DFT results

pristine NiAl (110) facet, surface Ni atom (bonded to H, 6 Al and 4 Ni, and to Si of the adsorbate; level with the adsorbate-free surface's top heavy atom; one of 2 alike) beside intact adsorbed SiH3(NiPr2), coverage 1.08 per nm² by r2SCAN on r2SCAN+rVV10 geometries (remark: partly dissociated, with a bond stretched by over 18%) -> ground-state partial charge on Ni from Bader analysis -1.34 e, Bader atomic charge q(Ni) in the core-hole final state, hole charge counted -0.56 e, spread of the Ni 2p3/2 initial-state shifts across like atoms (highest minus lowest) 0.11 eV
clean NiSi(010) (Pnma setting, b the shortest axis), surface Ni atom (bonded to 6 Si, and to Mo of the adsorbate; 1.3 Å below the adsorbate-free surface's top heavy atom) beside intact adsorbed MoO2Cl2, coverage 0.89 per nm² by r2SCAN on r2SCAN+rVV10 geometries (remark: the thin slab distorts; the surface is metastable, as it has a lower form) -> ground-state partial charge on Ni from Bader analysis -0.59 e, Bader atomic charge q(Ni) in the core-hole final state, hole charge counted -0.18 e